Computed values

low-density amorphous InGaZnO4 (5.53 g/cm³), O atom (bonded to 2 In and 1 Ga at 1.88 to 2.16 Å), defect-free, melt-quenched sample 3
functional: HSE06 on r²SCAN geometries
remark: such values missed their lab check; a learned potential made the glass
quadrupole coupling C_Q of ¹⁷O: 4.98 MHz